Simulation summary

Compound; Space group; System; experiment; Method; Result
SiGe3; P3m1; biaxially strained by +1.5% in the (0001) plane; -; HSEsol; computed min. direct gap 0.547 eV
CsRb2CdF5; Immm; (100) plane strained biaxially by -2.25%, remaining dimensions unchanged; -; DFT-HSE06; "computed min. direct gap 6.546 eV; strain energy per atom 6.696 meV per atom; mean in-plane stress σ∥ (positive = tensile) -2.068 GPa"
Cu2ZnSiS4; Pmn21; -; smallest direct gap 3.48 eV (wurtz-stannite, single crystal, E parallel to c, extrapolated to 0 K, piezoreflectance); DFT-HSE06; computed min. direct gap 2.728 eV
Y2ScGaN4; Pmmm; -; -; DFT-HSE06; computed min. direct gap 1.544 eV